At the r2SCAN+rVV10 level, a Hf atom (in C2H5Cl2HfO2; bonded to 2 O and 2 Cl, and to 2 O of the surface) of the adsorbed product of the step O-HfCl3* + glycol → O-HfCl2(OCH2CH2OH)* + HCl (earlier: HfCl4 binds at O-H and loses Cl as HCl) on α-cristobalite SiO₂(101) with 4.9 Q³ silanols/nm² (adsorbate coverage of 0.61 per nm²) (remark: the product may have lower forms) shows a height above the adsorbate-free surface's top heavy atom of 1.3 Å.